Computed values

We ran ωB97X-D3(BJ) on the transition state of the gas-phase oxidative addition Ru(C2H5)Cp(CO) + H2 → RuH2(C2H5)Cp(CO) (singlet path, step 1 of 2) and found that its internuclear distance R(H-H) of the bond that undergoes scission is 0.76 Å, its Mayer bond order of the hydrogen–hydrogen bond that breaks during the reaction is 0.94, its Ru–H distance for the shorter bond formed in the reaction is 2.75 Å, its bond order from Mayer analysis of the shorter Ru–H bond formed on going from reactants to products is 0.06, its Ru–H distance for the longer bond formed in the reaction is 3.39 Å and its MBO of the longer Ru–H bond formed by the reaction is 0.04.

We ran HSE06 on Si on the P site (Si_P) in zinc-blende InP (space group #216) (net charge -1 e) and found that its distance between Si and its 4 nearest In neighbours is 2.54 Å and its Si–In stretching force constant for the 4 nearest In neighbors is 7.5 eV/Å².

We ran r2SCAN molecular dynamics on one impact of a neutral 6.8 eV Xe atom on bare Pt(111) (incident at 30° from the normal, on a line that passes 0.53 Å from Pt at the top and 0.58 Å from Pt 2.3 Å below the top, slab at 0 K) (remark: one trajectory, not a mean) and found that its final kinetic energy Ek of the atoms left behind after a 376 fs simulation is 2.38 eV, its change in potential energy ΔU at the end of the trajectory, t = 376 fs is 1.20 eV and its total energy absorbed by the damping that represents the bulk at the final time of 376 fs is 1.41 eV.

We ran PBEsol on polar o-Hf0.5Zr0.5O2 with 9.38% of the cations replaced by Cd and 4.69% of the O sites left vacant as compensation (relaxed lattice parameters and positions (zero stress), one Zr15Hf14Cd3O61 SQS, no configurational averaging) (remark: not checked against measurements; the polar phase is strongly distorted; a more distorted form of the stress-free polar phase is lower) and found that its BH is 192 GPa and its Hill-averaged shear modulus is 73 GPa.

When one CH4 molecule in amorphous SiC:H dielectric whose H atomic fraction is 42% (represented by Si40C44H60) (single-cell bottleneck, center-to-nearest-atom distance 1.55 Å in the pristine glass, closest gas–glass approach 1.59 Å between H and H) is calculated with r2SCAN+rVV10 (remark: the glass is a bond-switching model), the hop length is 2.5 Å, the maximum net host-atom displacement Δr_max for the jump is 1.2 Å, the single-hop migration barrier from the shallower site (coarser settings) is 0.47 eV and the single-jump Ea from the more stable side (coarser settings) is 0.58 eV.

When N on the O site (N_O) in rutile GeO2 (q = -1, defect density 1×10²⁰ cm⁻³, without phonon-carrier scattering) is calculated with HSE06 (partly with r2SCAN force constants) + T-matrix and Boltzmann transport (remark: the same calculation in r2SCAN missed its lab check on dopants that give free carriers; the defect's scattering is probably a little low), the lattice thermal conductivity perpendicular to the c axis at 300 K is 41.6 W/m-K and the lattice thermal conductivity along the c axis at 300 K is 67.7 W/m-K.

When TiRuGe (space group Ima2) (r2SCAN structure, axes c < a < b) is calculated with HSE06, the Sharvin conductance per unit area through the (001) plane is 0.119 ×10¹⁵ S/m², the Sharvin conductance per unit area through the (100) plane is 0.212 ×10¹⁵ S/m², the Sharvin conductance per unit area through the (010) plane is 0.0828 ×10¹⁵ S/m², the Sharvin conductance per unit area through the (110) plane is 0.196 ×10¹⁵ S/m², the Sharvin conductance per unit area through the (101) plane is 0.174 ×10¹⁵ S/m² and the Sharvin conductance per unit area through the (011) plane is 0.116 ×10¹⁵ S/m².

When a B vacancy (V_B) in c-BAs (charge-state-specific ground-state geometry) is calculated with DD-r2SCAN (remark: the spin is unsure; not checked against measurements), the V_rel (q = 0) is -0.2 Å3, the slope of the defect formation energy versus biaxial strain in the (001) plane (tensile positive) for charge state 0 is 3 meV/% and the strain derivative of the defect formation energy under uniaxial tension along [110], charge state 0 is 2 meV/%.

We ran rev-vdW-DF2 on SiH2Cl2 adsorbed on bare Mo(110) (coverage 0.89 per nm², intact) (remark: the same calculation in r2SCAN+rVV10 missed its lab check; at best metastable, as a reacted form is lower in r2SCAN+rVV10) and found that its binding energy to the surface (negative if bound) is -2.58 eV.

We ran PBEsol on Mo_5 cluster on the clean TaC(100) surface (lowest-energy structure found, unreacted with the surface) (remark: the same calculation in r2SCAN+rVV10 missed its lab check) and found that its average adatom–adatom binding energy per atom of the cluster, isolated-adatom reference (positive = attractive) is 1.76 eV, its E_(N−1) + E1 − EN (adsorbed clusters and isolated adatom) is 1.47 eV, its energy per atom relative to the bulk metal is 1.37 eV, its average energy per atom needed to remove all atoms of the cluster from the surface to vacuum as free atoms is 5.75 eV and its binding energy relative to separate adsorbed clusters of 3 and 2 atoms (positive if bound) is 2.40 eV.

We ran harmonic transition-state theory on RPBE//rev-vdW-DF2 on the reaction CCHCHCHC* → CHCHCHC* + C* on Ru(0001) precovered with 9.8 O per nm² (1.02 nm² cell) (remark: the barrier may be too low, as DFT didn't follow the whole path) and found that its lg(k_fwd/s⁻¹) at 200 °C is -19.8, its lg(k_fwd/s⁻¹) at 300 °C is -14.2, its lg(k_fwd/s⁻¹) at 400 °C is -10.2 and its log10 of the reverse rate constant in s⁻¹ at 300 °C, per site at unit coverages is 2.8.

When an In atom (bonded to 5 O; 3.30 Å from the defect) at interstitial H (charge -1; as a hydroxyl; nearest metals Zn at 2.5 Å, In at 2.7 Å, In at 2.7 Å, Zn at 3.1 Å and In at 3.3 Å) in low-density amorphous structure of InGaZnO4 at 5.24 grams per cubic centimetre is calculated with LAK on r2SCAN geometries (remark: such values missed their lab check, which had only other elements; a learned potential made the glass; it may ionize in a larger cell; metals trap two of the electrons, and in HSE06 such forms are almost never as stable as charge +1; includes a lasting rearrangement of the glass), the ¹¹⁵In quadrupolar coupling constant C_Q is 281 MHz.